DFT results

Ag2ZnSiS2Se2 (Fmm2) was studied in MACE-MPA-0 (machine-learned potential), where its heat of formation equals -0.42 eV/atom.
Within PET-MAD-S 1.6 (machine-learned potential), NaIrS2 (R3m) is found to have a modulus of rigidity (Hill average) of 31.04 GPa, a Hill Young's modulus E_H of 81.53 GPa, an elastic stiffness constant C11 of 155.6 GPa, an elastic stiffness constant C12 of 53.48 GPa, an elastic stiffness constant C13 of 40.35 GPa and an elastic stiffness constant C33 of 97.01 GPa.
Within LDA, AlSnS2 (I4/mcm) is found to have a near-Fermi-level density of states (DOS, window half-width ≈ 0.4 eV) of 0.304 states/eV per atom.
Within SevenNet-l3i5+D3(BJ) (machine-learned potential), In4GaP2Sb3 (R3m) (+2% biaxial strain in the (0001) plane) is found to have a strain energy of 5.874 meV per atom and an average in-plane stress (σ_xx + σ_yy)/2 (tensile > 0) of 1.542 GPa.
Within PBEsol, K2Li2TiSe4 (C2/m) is found to have a computed E_g (direct) of 0.148 eV.
Within MACE-MPA-0 (machine-learned potential), LiMgZn3Al (R3m) is found to have an atomic volume of 16.6 Å³ per atom.
Within mTASK, LaLuCu2O2Se2 (P4mm) is found to have a hole effective mass (harmonic mean over directions) of 0.761 mₑ.
ScInW2O8 (P-3m1) was studied in PBEsol, where its heat of formation equals -2.31 eV/atom.
Within r²SCAN, Ge7S5SeTe (R3m) (remark: doubtful: it relaxed to a cell whose proportions differ from the given one's by over 8%) is found to have an elastic stiffness constant C13 of 23.96 GPa, an elastic stiffness constant C33 of 20.60 GPa, an elastic stiffness constant C44 of 30.25 GPa, a Poisson's ratio (Voigt–Reuss–Hill average) of 0.231, a polycrystalline longitudinal elastic wave velocity v_l of 3.555 km/s and a shear sound speed (polycrystalline) of 2.103 km/s.
Within ωB97X, 4H-SiC (+2.4% uniaxial strain along [11-20], other dimensions held) is found to have a computed E_g (direct) of 9.525 eV. Experimentally, unstrained SiC (cubic, F-43m) has a smallest direct gap of 6.0 eV (300 K).
YMgGa (P6_3mc) (at 4 GPa) was studied in r²SCAN, where its unit-cell edge length a equals 4.573 Å, its c equals 7.038 Å, its calculated density equals 4.766 g/cm^3, its avg. NN distance r_NN equals 2.797 Å and its Mg-site bond length averaged over the 3 nearest neighbours equals 2.654 Å.
CsKNa2Te2 (P4mm) (+1.2% biaxial strain in the (110) plane) was studied in PBEsol, where its atomic volume equals 37.5 Å³ per atom.
Within SevenNet-l3i5 (machine-learned potential), Mn2CoGa (F-43m) is found to have a heat of formation of -0.07 eV/atom.
HfNbMn2 (P4/mmm) was studied in PBEsol, where its atomic volume equals 14.5 Å³ per atom.
Cs2Na2Mg4SbAs3 (I4mm) (-2.4% biaxial strain in the (001) plane) was studied in WC, where its strain energy equals 6.607 meV per atom and its average in-plane stress (σ_xx + σ_yy)/2 (tensile > 0) equals -1.536 GPa.
HfTi3Zn4 (I4/mmm) was studied in PBEsol, where its near-Fermi-level density of states (DOS, window half-width ≈ 0.4 eV) equals 0.941 states/eV per atom, its modulus of rigidity (Hill average) equals 42.54 GPa, its Hill Young's modulus E_H equals 114.2 GPa, its Γ-point frequency of the computational cell's topmost phonon branch equals 277.5 cm-1 and its Poisson's ratio (Voigt–Reuss–Hill average) equals 0.343.
Within HSE06, Na3VH6 (R-3) (remark: doubtful: the run may have ended in a false, metastable or unconverged electronic or spin state) is found to have a near-Fermi-level density of states (DOS, window half-width ≈ 0.2 eV) of 0.458 states/eV per atom and a spin polarization near the Fermi level of 100 %.
Sc2AsTe (P6_3/mmc) (-3% biaxial strain in the (0001) plane) was studied in r²SCAN, where its unit-cell edge length a equals 3.857 Å, its c equals 13.66 Å, its calculated density equals 5.519 g/cm^3, its avg. NN distance r_NN equals 2.741 Å, its smallest first-neighbour distance of tellurium equals 2.955 Å and its first-shell Te bond distance (max.) equals 2.955 Å.
S (P3_221) (+3.6% shear strain between [1-100] and [11-20]) was studied in rVV10, where its frequency of the lowest Γ-point optical mode (negative values denote imaginary frequencies) equals 19.16 cm-1.
Al2NP (P3m1) (+0.5% biaxial strain in the (0001) plane) was studied in PBEsol, where its frequency of the lowest Γ-point optical mode (negative values denote imaginary frequencies) equals 75.73 cm-1.
Within MACE-MPA-0 (machine-learned potential), Hf3NiIr2Cu3Al3 (Imm2) is found to have a heat of formation of -0.61 eV/atom.
Within PBEsol, TiMnRhGe (F-43m) (on the lattice of TiMnRhSn) is found to have a highest spin moment of any atom of 0.000 μ_B.
Al3P2As (I-4m2) (+0.5% biaxial strain in the (110) plane) was studied in PBEsol, where its computed band gap equals 1.30 eV.
SrCaMgPAs (Cmc2_1) was studied in r²SCAN+D3(BJ), where its computed band gap equals 1.47 eV.